DFT results

Crystal	Symmetry	Case	Functional	⟨dNN⟩ [Å]	Film thickness t from the outermost nuclear positions [Å]	Shortest nearest-neighbor distance [Å]
trigonal YScAlN3	P3m1, #156	(11-20) facet, film thickness 6.4 Å	PBEsol	2.004	5.234	1.858